Simulation summary

| Compound | System | Functional | Remark | Change in transition-state energy from the clean surface, with both energies relative to the gas [eV] |
|---|---|---|---|---|
| the reaction Ru(acac)2(CO)2* → Ru(acac)(CO)2* + acac* on Ru(10-15) precovered with 8.9 H per nm² | 1.69 nm² cell, acac: acetylacetonate | RPBE//rev-vdW-DF2 | the barrier may be too high, as the path starts above the reactants' lowest state; the clean surface was searched harder than the layer; DFT didn't follow the whole path; it binds differently on the clean surface; the clean surface's value is doubtful | 1.83 |
| elementary step Ir(hfac)(CO)2* → Ir(hfac)(CO)* + CO* on B-precovered Ir(211) (2.2 B/nm²) | 1.82 nm² cell, hfac: hexafluoroacetylacetonate | rev-vdW-DF2 | this method missed its lab check on clean surfaces' barriers; it binds differently on the clean surface | 1.06 |
| the reaction RhH(CO)4* → RhH(CO)3* + CO* on Rh(111) precovered with 9.9 H per nm² | 1.01 nm² cell | optB88-vdW//rev-vdW-DF2 | the same calculation in rev-vdW-DF2 missed its lab check on clean surfaces' barriers; the clean surface was searched harder than the layer | -0.01 |